1. GaInZnO4 (space group R3m), vanadium dopant on an In site, ordered cell, defect charge +1, 1 unpaired spin: DFT (PBEsol) distance from V to O (the nearest O) 1.85 Å, distance from V to O (the 2nd to 3rd nearest O) 1.99 Å, distance from V to O (the 4th nearest O) 2.01 Å, distance from V to O (the 5th nearest O) 2.04 Å, distance from V to O (the 6th nearest O) 2.06 Å
2. reaction SiCl* → Cl* + Si* on Si-terminated tetragonal WSi2(112) precovered with 12.1 O per nm², 1.24 nm² surface supercell: rev-vdW-DF2 (remark: this method missed its lab check on clean surfaces' barriers; the surface itself rearranges; the layer rearranges into a higher form than its reference, and a lower one may exist; the barrier may be far too high, as the path may not begin at the reactant's lowest pose; the saddle has no imaginary mode on a rigid slab; may include a further rebuilding of the surface; the products may have a lower form, or attract) reverse activation barrier from the separately adsorbed products 0.82 eV
3. non-crystalline In–Ga–Zn oxide with [In]:[Ga]:[Zn] = 2:3:1, O atom (bonded to 2 In and 2 Ga; 3.51 Å from the defect) at interstitial H (charge +1; as a hydroxyl; nearest metals Ga at 2.5 Å, Ga at 2.6 Å, Ga at 2.6 Å, Zn at 2.7 Å and In at 2.8 Å): r2SCAN meta-GGA (remark: not checked against measurements; a learned potential made the glass; without the cell's charged background, about 0.2 eV higher per unit of positive charge; with the core hole its sign may differ) initial-state O 1s binding-energy shift (relative to its element's mean in the defect-free film) 0.06 eV, initial-state O 1s binding-energy shift (relative to the same atom without the defect) 0.12 eV
4. (101)-oriented alpha-cristobalite SiO2 with 4.9 Q3 Si-OH surface sites per nm², band of the antisymmetric Si-O stretch of O bonded to two Si (one mode per cell) at the reacting site before the step O-SiMe3* + SiH2Cl2 → O-SiH2Cl* + SiMe3Cl (earlier: SiMe3(NMe2) binds at O-H and loses NMe2 as HNMe2), 1.6 nm² supercell: rev-vdW-DF2 (remark: not checked against measurements) infrared intensity (per cell, field normal to the surface) 300 km/mol
5. F_O in amorphous In-Ga-Zn-O (In:Ga:Zn = 1:1:4), O site originally coordinated by Ga (1.82 Å) and two Zn (1.90 and 1.94 Å): r2SCAN meta-GGA (remark: a learned potential made the glass; not checked against measurements; one site in one model; one of its charges may have a lower form) transition level below conduction band (+1/-1) -0.69 eV
6. reaction SiCH3* → CH3* + Si* on Ni-terminated δ-Ni2Si(100) (axes b < a < c) precovered with 2.9 PF3 per nm², 1.05 nm² surface supercell: harmonic transition-state theory on RPBE//rev-vdW-DF2 log10 of the forward rate constant in s⁻¹ (200 °C) 0.2, log10 of the forward rate constant in s⁻¹ (300 °C) 2.5, log10 of the forward rate constant in s⁻¹ (400 °C) 4.1, log10 of the backward rate constant in s⁻¹ (300 °C, per site at unit coverages) 7.7
7. cubic In2O3, Ag dopant on an In site, In site, CN = 6 (O), d_avg = 2.18 Å, M = 1 μB (q = +1), 0 μB (q = 0), metastable at q = 0: r2SCAN meta-GGA (remark: a lower electronic state was found; such barriers missed their lab check, and real ones can be far lower) Marcus capture barrier (electron capture at charge +1) 0.01 eV
8. β-Si3N4(0001), 6.0 nm⁻² NH2 + 6.0 nm⁻² NH, + 5.3 nm⁻² HCl, one impact of a neutral 50 eV Ar atom, θi = 0°, aimed at a spot 0.1 Å from the highest-lying Si atom, trajectory line 1.22 Å from H lying 4.1 Å above the top and 0.33 Å from H lying 3.1 Å above the top, T = 0 K, depth counted down from the host's highest atom, negative above it: r2SCAN molecular dynamics (remark: the total energy wasn't well conserved; one trajectory, not a mean) kinetic energy of the slab (at 0.8 fs) 0.00 eV, kinetic energy of the slab (at 5 fs) 0.00 eV, kinetic energy of the slab (at 9.2 fs) 0.01 eV, kinetic energy of the slab (at 13.4 fs) 0.45 eV, kinetic energy of the slab (at 17.7 fs) 4.86 eV, kinetic energy of the slab (at 18.6 fs) 6.70 eV
9. interstitial oxygen in amorphous indium zinc oxide (In:Zn = 2:1), site hosting a peroxide (O₂²⁻) unit at defect charge 0, one O lying 2.11 and 2.23 Å from two In atoms, the other 1.97 Å from Zn and 2.20 Å from In: HSE06 hybrid DFT (remark: a learned potential made the glass; not checked against measurements, and a related check on crystals missed; a single hole may be bound too weakly; one site in one model; includes a lasting rearrangement of the glass) effective correlation energy U -0.55 eV
10. clean Nb(110), ordered monolayer of the carboxylic acid C19H38O2 (R-COOH → RCOO* + ½ H2, R = octadecyl), coverage 5.21 molecules nm⁻², 2 per surface cell: rev-vdW-DF2 (remark: not checked against measurements) work function of the uncoated surface 4.68 eV
11. bare rutile SnO2(110), band of the antisymmetric Sn-O stretch of O bonded to Mo and three Sn (the higher in wavenumber of 2 such; one mode per cell) at the reacting site after the step MoO2Cl2 → MoO2Cl* + Cl*, 1.3 nm² supercell: r2SCAN+rVV10 (remark: the product may have lower forms) mean length of the stretching bonds 2.111 Å, Cartesian force constant between the bond's two atoms (along the bond) 5.5 eV/Å²
12. amorphous InGaO_x (In/Ga = 1/5), O atom (bonded to 1 In and 3 Ga; 2.98 Å from the defect) at an O vacancy with two H 4.0 and 5.8 Å away (charge +2; as one H on metal and a hydroxyl; the missing O was bonded to 3 Ga; the metals nearest to the vacant site are Ga at 2.1 Å, Ga at 2.2 Å, Ga at 2.6 Å, Ga at 2.8 Å and Ga at 3.0 Å): r2SCAN meta-GGA (remark: not checked against measurements; a learned potential made the glass; includes a lasting rearrangement of the glass; without the cell's charged background, about 0.2 eV higher per unit of positive charge; with the core hole its sign may differ) initial-state O 1s binding-energy shift (relative to its element's mean in the defect-free film) 0.40 eV, initial-state O 1s binding-energy shift (relative to the same atom without the defect) -0.01 eV
13. 2H-MoTe2, Bi dopant on a Mo site: r2SCAN+rVV10 (remark: the spin is unsure) unpaired electrons (charge -2) 1, local moment on the Bi atom (charge -2, in its PAW sphere) 0.00 μB
14. amorphous In-Ga-Zn oxide (In:Ga:Zn = 2:1:3), In atom (with a share of the trapped electrons; neighbours O at 2.13, 2.19, 2.23 and 2.29 Å; nearest metal In at 3.00 Å; 3.57 Å from the defect) at interstitial H (charge -1; as a hydroxyl; nearest metals Zn at 2.3 Å, Zn at 2.4 Å, Ga at 2.7 Å, Zn at 2.9 Å and Ga at 3.0 Å): r2SCAN meta-GGA (remark: such values missed their lab check, which had only other elements; a learned potential made the glass; it may ionize in a larger cell; metals trap two of the electrons, and in HSE06 such forms are almost never as stable as charge +1; the sign means little, as η is near 1) quadrupole coupling C_Q of ¹¹⁵In -165 MHz, field-gradient asymmetry η 0.93
15. bare Ru(0001), band of the C-H stretch of CH3 bonded to N (the 5th highest in wavenumber of 7 such; 2 modes per cell) at the reacting site after the step Ta(NMe2)5 → Ta(NMe2)4* + NMe2*, 1.0 nm² cell: r2SCAN+rVV10 (remark: such values missed their lab check in r2SCAN+rVV10; the product may have lower forms) harmonic wavenumber of the band's lowest mode 2880 cm-1, harmonic wavenumber of the band's highest mode 2904 cm-1
16. clean InN(000-1)-(2×2) with In adatoms, reaction Ga(C2H5)3(g) → Ga(C2H5)2* + C2H5* (dissociative adsorption; Ga(C2H5)2 goes to the N rest atom and C2H5 to the In adatom) at an adatom and the nearest rest atom (bare In and bare N), surface cell area 1.30 nm²: RPBE//r2SCAN+rVV10 (remark: not checked against measurements) adsorption energy before reaction (negative if bound) -0.57 eV, reaction energy (from the separated reactants to the product) -1.84 eV